Simulation summary

transition-state theory on r2SCAN+rVV10 with PBEsol's prefactor gives a single Ag adatom on the Ru(10-10) surface (remark: this method missed its lab check on barriers; the slab's magnetism may be an artefact) a k$_{hop}$ per path along the easiest direction (T = 25 °C) of 1.6e+10 s⁻¹, a k$_{hop}$ per path along the easiest direction (T = 100 °C) of 4.7e+10 s⁻¹ and a k$_{hop}$ per path along the easiest direction (T = 250 °C) of 1.6e+11 s⁻¹.
PBEsol on HSE06 geometries predicts that the point defect $\mathrm{In_{P}}$ in ZB InP (charge +1, spin 3/2, about Td symmetry) has a total indium spin population of 1.83 electrons and a total phosphorus spin population of 1.17 electrons.
DFT-HSE06 gives a Si atom (bonded to 3 Si at 2.34 to 2.36 Å and 1 Ge at 2.37 Å; 4.9 Å from the defect's centre; 7.6 Å into the Si0.75Ge0.25 from the interface) at interstitial H (charge +1; 6.8 Å into the Si0.75Ge0.25 from the interface) in a stack of SiO$_{2}$/Si$_{0.75}$Ge$_{0.25}$(001) system with the in-plane lattice parameter fixed to that of Si (remark: one small model of the interface; the alloy is an ordered stand-in) a ground-state IAO charge of Si of 0.02 e.
DFT-HSE06 predicts that an O atom (bonded to 3 Si at 1.76 to 1.78 Å; 4.3 Å from the defect's centre; 3.0 Å into the amorphous SiO2 from the interface) at an O vacancy (charge +2; 4.8 Å into the amorphous SiO2 from the interface) in a stack of a-Al$_{2}$O$_{3}$ on a-SiO$_{2}$ (remark: one small model of the interface; atoms move off their sites) has a ground-state IAO charge of O of -0.85 e.
HSE06 on r2SCAN geometries predicts that an O atom (bonded to 4 Zn; 3.69 Å from the defect) at an O vacancy holding two H (charge 0; as two H on metals; the missing O was bonded to 2 Ga and 1 Zn; nearest metals Ga at 1.8 Å, Ga at 1.9 Å, Zn at 2.5 Å, Ga at 2.6 Å and Zn at 3.2 Å) in amorphous mixed oxide of indium, gallium and zinc in the atomic proportions 1:3:6 (remark: such values missed their lab check; a learned potential made the glass) has a ¹⁷O quadrupole coupling C_Q (eQV_zz/h) of 1.28 MHz.
r2SCAN ΔSCF on r2SCAN+rVV10 geometries gives a surface Cu atom (bonded to 8 Cu, and to F of the adsorbate; 0.1 Å above the adsorbate-free surface's top heavy atom; one of 4 alike) beside reacted NF3 (split into FN (on Cu) and 2 × F (on Cu)) on adsorbate-free Cu(100) (coverage 0.99 per nm²) (remark: its lab check passed, but had no case like this; other products may be lower) a Cu 2p3/2 core-level binding energy (CLBE, Fermi-level reference, aligned to one measured peak) of 932.16 eV, an E$_{B}$(Cu 2p3/2) − E$_{B}$(substrate Cu 2p3/2) of -0.65 eV, a Cu 2p3/2 XPS shift due to initial-state effects, measured from the substrate's own peak of -0.75 eV and a final-state contribution to the Cu 2p3/2 core-level shift relative to the substrate peak of 0.10 eV.
rev-vdW-DF2//r2SCAN+rVV10 gives the reaction O-H* + AlMe2(OiPr) → O-AlMe(OiPr)* + CH4 (first ligand exchange) on m-HfO$_{2}$(-111) carrying 2.3 terminal OH/nm², 2.3 bridging OH/nm² and 2.3 H$_{2}$O/nm² (1.31 nm² cell) (remark: r2SCAN+rVV10 missed its lab check on barriers; other bonds change too) a transition-state energy relative to the adsorbed state of 0.60 eV.
r2SCAN+rVV10 gives the etch step PF3(g) → F (on 1 Ga) + PF2 (on 1 Ga and 1 N), with the surface's Ga-N formed, and Ga-N parted (PF3 breaking its P-F bond) on clean GaN(10-10) surface (0.99 nm² cell) (remark: the adsorbed state is a chemically bound adduct; the path starts from an adduct) a zero-point energy correction to the adsorption energy prior to reaction of 0.05 eV.
TASK predicts that an O vacancy with 2 La in place of Hf and Zr beside it near the interface of orthorhombic Hf0.5Zr0.5O2(100) on amorphous Al2O3 (0.0 Å into the amorphous Al2O3 from interface 1) (remark: one site in one model; the same calculation in HSE06 missed its lab check) has an E$_{t}$ − E$_{V}$ (0/-1, o-Hf$_{0.5}$Zr$_{0.5}$O$_{2}$) of 4.47 eV and an E$_{t}$ − E$_{V}$ (-1/-2, o-Hf$_{0.5}$Zr$_{0.5}$O$_{2}$) of 4.65 eV.
DFT (LDA) predicts that NbOI$_{2}$-type monolayer NbOI$_{2}$ (at +4% strain along the halogen-bridged axis with the other axis held, relaxed from a polar start) (remark: not checked against measurements; it has no polar well) has a VBM relative to the vacuum level above of -5.346 eV and an E$_{CBM}$ − E$_{vac}$ (top side) of -4.861 eV.
PBEsol at r2SCAN's lattice gives a $\mathrm{O_{i}}$-$\mathrm{Al_{Ga}}$ pair in β-Ga$_{2}$O$_{3}$ (charge 0, at a 6-fold site of Ga and a 3-fold site of O, C1 symmetry, local vibrational mode: the only one, mainly a stretch of O-O) (remark: its lab check passed, but had no case like this) a harmonic frequency calculated in the 80-atom host supercell with one k-point of 985 cm-1.
harmonic transition-state theory on rev-vdW-DF2 predicts that the reaction HF* → F* + H* on Si-terminated Mo3Si(110) precovered with 17.7 F per nm² (1.35 nm² cell) (remark: this method missed its lab check on clean surfaces' barriers; the surface itself rearranges; the barrier may be too high, as the path starts above the reactants' lowest state; the layer rearranges into a higher form than its reference, and a lower one may exist) has a log10(k$_{f}$/s⁻¹) at 200 °C of -9.2, a log10(k$_{f}$/s⁻¹) at 300 °C of -5.8 and a log10(k$_{f}$/s⁻¹) at 400 °C of -3.4.
PBEsol on r2SCAN geometries predicts that Ga on Ru's site in amorphous Ru80P20 (mean over sites) (remark: not checked against measurements; a learned potential made the glass; some hops end in hardly any well; sites were chosen for an easy hop of the host's atom) has an energy barrier for hopping into an adjacent Ru vacancy of 0.34 eV.
RPBE ΔSCF on r2SCAN+rVV10 geometries predicts that an F atom (bonded to C, and to Ti of the surface; one of 2 alike) of intact adsorbed hexafluorobutadiene on clean TiN(100) (coverage 0.86 per nm²) (remark: not checked against measurements; partly dissociated, with a bond stretched by over 18%; at best metastable, as a reacted form is lower) has a core-level F 1s binding-energy shift (relative to F bonded to C in gaseous C4F6, which has several such atoms, after adding the adsorbate-free surface's work function) of -6.61 eV.
BEEF-vdW on rev-vdW-DF2 geometries predicts that an ordered monolayer of the phosphonic acid C12H24F3O3P (R-PO(OH)2 → RPO3H* + ½ H2, R = 12,12,12-trifluorododecyl) on clean RuAl(110) surface (remark: not checked against measurements; r2SCAN+rVV10's magnetism here may be an artefact; a small difference, which magnifies errors) has a grafting energy per additional molecule between grafting densities of 3.19 and 3.99 nm⁻² (negative = favourable) of -1.1 eV.
HISS gives P substituting for Si, plus added H, near the SiO$_{2}$/Si(001) interface in structural model 3 (3.4 Å into the Si from interface 1) (remark: one site in one model; not checked against measurements) a passivation energy relative to H$_{2}$ molecules (negative if exothermic) with the Fermi level at Si midgap of 0.60 eV.